Computed values

We ran DFT (PBEsol) on orthorhombic Ta2W3 [Fmmm, orthorhombic] (+2.4% (010) biaxial strain, out-of-plane dimension fixed) and found that its mean distance to the nearest neighbour is 2.781 Å, its shortest distance from Ta to its first shell of neighbours is 2.802 Å and its longest distance from Ta to its first shell of neighbours is 2.848 Å. We ran rigid-ion Morse (force field) on tetragonal Zr3GeO8 [I-42m, tetragonal] (-0.8% (001) biaxial strain) and found that its energy relative to the unstrained cell is 2.804 meV/atom and its mean in-plane stress, positive in tension is -5.151 GPa. We ran optB86b-vdW on anti-NiAs-type NbN (input structure: variant 2 in space group P63/mmc) and found that its density of states within about 0.2 eV of the Fermi level is 0.207 states/eV per atom, its mean Fermi velocity is 4.330 10⁵ m/s and its energy relative to the P63/mmc (form 1) structure is -174.0 meV/atom. When monoclinic RbK5I6 [C2/m, monoclinic] is calculated with PBE+D3(BJ), the formation energy is -1.92 eV per atom.